crystal  case  theory  B–O distance to the leaving group [Å]  modulus of the imaginary frequency ωi [cm⁻¹]
third transition state in the aqueous cleavage of the B-O bond of BF2-OSi(OH)3 (a cluster model of borosilicate glass) by OH⁻ with N(CH3)4⁺  3 further explicit waters, etchant at 1 mol/L, its parts already together, associative path; at this point: B-O breaks  B3LYP-D4/C-PCM  1.860  169